formula & symmetry & functional & remark & energy of mixing from AgSbTe2 and AgSbSe2 in the P4/mmm structure [meV/atom] \\
\hline
ordered AgSbTe$_{1.5}$Se$_{0.5}$ & I4/mmm, #139 & r2SCAN & doubtful: the cell and its end members may not have kept one structure & 9.368 \\